Sr3Mn2O8 in R-3m by DFT-r2SCAN → directional harmonic mean hole mass ⟨1/mh*⟩⁻¹ 2.248 m_0, highest Gamma-point phonon wavenumber of the calculated cell 875.9 cm^-1, max. atomic spin moment ms 1.538 Bohr magnetons